Calculated properties

crystal, symmetry, system, method, remark, result
Al3Sc, Pm-3m, "randomly placed Rh atoms on Al sites, 12.0 per 100 lattice sites, or 16% of the Al sites, atoms at rest, averaged over directions", PBEsol + Kubo-Greenwood, -, residual resistivity 116 μΩ cm; residual resistivity per defect concentration 9.7 μΩ cm per % of sites
MgO, Fm-3m, "Sc migration by the vacancy mechanism, path: the lowest for long-range travel, on Mg's site, paired with a vacancy of Mg, charge -1", GGA-PBEsol, not checked against measurements, lowest principal value of the saddle's elastic dipole less the ground state's orientation average (positive if it expands the crystal) -3.7 eV; middle principal value of the saddle's elastic dipole less the ground state's orientation average (positive if it expands the crystal) -1.3 eV; highest principal value of the saddle's elastic dipole less the ground state's orientation average (positive if it expands the crystal) 18.1 eV
aqueous [Zr(C5H8NO4)(OH)3(H2O)] complex, -, "distorted octahedral, singlet, ligand bound by 2 carboxyl O, protonated at amine N; ligand, in any protonation state: L-glutamate", B3LYP-D4/C-PCM with no outer waters, -, O-H bond length of the most positive H 0.970 Å; zero-point energy 535.1 kJ/mol; coordination number of Zr 6
2H-aluminium nitride, -, "complex of sulfur substituting for nitrogen and zirconium substituting for aluminum, charge -1, spin 1/2, about C1 symmetry, nucleus: Zr with 4 N at 2.13 to 2.50 Å and 1 S at 2.42 Å, part of the defect and with the most spin", HSE, "hardly checked against measurements for such a metal; the ground state is unsure; the orbital term is left out, and may be large; the isotropic part lacks core polarization", axial ⁹¹Zr hyperfine coupling b (A∥ = a + 2b) 11.5 MHz
gas-phase dissociative electron attachment e⁻ + InCl2(hmds) → InCl(hmds)⁻ + Cl, -, hmds: bis(trimethylsilyl)amido, PBE0-D3(BJ)//ωB97X-D3(BJ), not checked against measurements, thermochemical threshold energy at 0 K 0.97 eV
"O vacancy near the interface between monoclinic ZrO2(001) and amorphous SiO2, ZrO2 on top", -, "0.5 Å into the monoclinic ZrO2 from interface 2, at a site bonded to 1 Si + 2 Zr", r²SCAN, one site in one model; shallow levels aren't counted; a nearby site is lower; a lower state of another sort isn't counted, stable charge with the Fermi level at the VBM of monoclinic ZrO2 2 e; stable charge with the Fermi level at the CBM of monoclinic ZrO2 0.00 e
ZrSi2, Cmcm, "free-standing 0.48 nm thick (110) film, 8 atomic layers, both faces Si-terminated and cut 0.37 Å above the next Si layer, 300 K, current along [001]", PBEsol on rescaled r2SCAN geometries, not checked against measurements; partly reconstructed from the ideal cut, ballistic conductance per width 3.06 G₀/nm; ballistic conductance per cross-sectional area 0.501 ×10¹⁵ S/m²; ratio to the bulk's ballistic conductance per area 1.33; ratio to the bulk's conductivity (at the same constant relaxation time) 1.07
amorphous Ga-Zn-O with Ga:Zn = 5:1, -, "Ga atom (bonded to 4 O; 2.89 Å from the defect) at interstitial H (charge -1; as a hydroxyl; nearest metals Ga at 2.4 Å, Ga at 2.5 Å, Ga at 2.5 Å, Ga at 2.7 Å and Ga at 2.9 Å)", r²SCAN, such values missed their lab check; a learned potential made the glass; metals trap two of the electrons; includes a lasting rearrangement of the glass, quadrupole coupling C_Q of ⁷¹Ga 12.3 MHz; field-gradient asymmetry η 0.38